Computed values

- C8H9NO6 (Pc): r²SCAN+rVV10 DOS effective mass md* of the conduction band 5.1 mₑ, effective DOS Nc (T = 300 K) 2.9e+20 cm^-3, spacing of the two lowest CBs 0.00 eV, effective hole mass 3.0 mₑ, hole DOS effective mass 3.1 mₑ, effective density of states in the valence band at 300 K 1.4e+20 cm^-3
- intermetallic Ca6MgAl (I4/mmm): r2SCAN meta-GGA average volume of calcium atoms by Bader partitioning 28.8 Å3, average volume of magnesium atoms by Bader partitioning 51.6 Å3, average volume of aluminum atoms by Bader partitioning 59.1 Å3
- tungsten molybdenum silicide W2Mo3Si3 (Ibam): r2SCAN meta-GGA mean imaginary part of the interband dielectric function from 800 to 2500 nm 60
- C4H10N2O10Zn (C2/c): r²SCAN+rVV10 effective mass of electrons 16.00 mₑ
- C12H24N2O2 (P2_1/c): HSE06 hybrid DFT calculated min. direct gap 6.38 eV, calculated SOC-corrected band gap 6.29 eV
- rubidium zinc tin bromide Rb2ZnSnBr6 (R-3): r²SCAN+rVV10 Rb-site Vzz 1.38 ×10²¹ V/m², electric field gradient asymmetry η at the rubidium nucleus 0.00, absolute value of eQV_zz/h at the rubidium nucleus 4.46 MHz, frequency of the uppermost Rb NQR line 2.23 MHz, Zn-site Vzz 0.21 ×10²¹ V/m², electric field gradient asymmetry η at the zinc nucleus 0.00
- intermetallic Mg5Rh2 (P6_3/mmc): r2SCAN meta-GGA (remark: metallic, and in good metals electrons carry most of the heat) Pugh ratio (K/G) 2.25, longitudinal acoustic velocity 5.34 km s⁻¹, sound velocity vT (shear mode) 2.82 km s⁻¹, average speed of sound 3.15 km s⁻¹, θ_Debye 358 K, theoretical minimum κL 0.89 W/mK
- intermetallic NiRhIrPd (P4mm): r2SCAN meta-GGA abs(m_spin) on Ni (SOC) 0.65 μ_B, abs(m_spin) on Rh (SOC) 0.29 μ_B, abs(m_spin) on Ir (SOC) 0.14 μ_B, abs(m_spin) on Pd (SOC) 0.24 μ_B
- intermetallic YScZr2 (Amm2): r2SCAN meta-GGA worst-axis resistivity scaling figure of merit ρ0 × λ 21.1 ×10⁻¹⁶ Ω m²
- AuFr2AsCl6 (Fm-3m): r²SCAN+SOC SOC-induced valence-band spin splitting 0.00 meV, α (VB spin splitting) 0.00 eV Å, spin-splitting energy ΔE (CB) 0.00 meV, linear spin-splitting coefficient of the conduction band 0.00 eV Å
- thallium uranium sulfide Tl2US3 (P2_1/m): r²SCAN+rVV10 effective mass of electrons 5.80 mₑ
- nickel manganese tin oxide Ni2MnSnO6 (R3): r²SCAN+U avg. Bader charge (Ni) 1.32 e, avg. Bader charge (Mn) 2.03 e, avg. Bader charge (Sn) 2.56 e, avg. Bader charge (O) -1.21 e
- intermetallic Y2TiPt2In3 (Amm2): r2SCAN meta-GGA E_form -0.83 eV atom⁻¹
- TiBiO3Cl (C2/m): r²SCAN+rVV10 volume 15.8 A^3/atom
- RbRa4F10 (I4/mmm): r2SCAN meta-GGA charge-current spin polarization Pj -100 %
- AlNbO4 (C2/m): HSE06 hybrid DFT calculated bandgap 4.50 eV
- Cs2CdBr2F2 (I4/mmm): r²SCAN+rVV10 ΔE_hull 36 meV atom⁻¹, crystal binding energy relative to isolated atoms 3.32 eV atom⁻¹, density ρ 4.98 g/cm³
- Li4CrF7 (F-43m): r²SCAN+U E_form -3.12 eV atom⁻¹
- Cs2BaCaBr6 (Pmmn): r²SCAN+rVV10 average volume of cesium atoms by Bader partitioning 43.4 Å3, average volume of barium atoms by Bader partitioning 27.4 Å3, average volume of calcium atoms by Bader partitioning 13.2 Å3, average volume of bromine atoms by Bader partitioning 45.2 Å3
- lanthanum rhodium phosphide LaRh2P2 (P4/nmm): r2SCAN meta-GGA bulk elastic modulus 162 GPa
- CrMgSi2O6 (C2/c): r²SCAN+U average volume of magnesium atoms by Bader partitioning 5.0 Å3, average volume of chromium atoms by Bader partitioning 9.8 Å3, average volume of silicon atoms by Bader partitioning 2.8 Å3, average volume of oxygen atoms by Bader partitioning 14.3 Å3
- FeCuAtO6 (P4_2nm): r²SCAN+U magnetic moment per atom 0.00 μB per atom
- PbKHF6 (P1): r2SCAN meta-GGA r2SCAN band gap without spin-orbit coupling 3.87 eV
- thallium gold selenide TlAuSe (Imma): r²SCAN+rVV10 reflectivity at 450 nm 44 %, reflectivity at 550 nm 43 %, reflectivity at 633 nm 40 %, reflectivity at 650 nm 40 %